[r²SCAN] In5NAsP2Sb in Pm (remark: doubtful: it includes the strain energy of another functional's geometry): E_mix (ref. In5NAs3Sb and In5NP3Sb, both R3m) = 2.152 meV/atom